First-principles data

B4P2AsSb (space group Pmm2, orthorhombic), at 10 GPa by r2SCAN → atomic volume 12.8 A^3/atom